Calculated properties

RPBE ΔSCF on r2SCAN+rVV10 geometries predicts that a surface Cu atom (bonded to 9 Cu, and to N of the adsorbate; 0.3 Å above the adsorbate-free surface's top heavy atom; one of 2 alike) beside intact adsorbed Hf(NEtMe)4 on adsorbate-free Cu(111) (adsorbed at an areal density of 0.67/nm²) (remark: its lab check passed, but had no case like this) has an E$_B$(Cu 2p3/2) (E$_F$ = 0, calibrated to one experimental line) of 932.57 eV and a binding energy offset of the copper 2p3/2 photoemission peak from the substrate's own peak of -0.24 eV.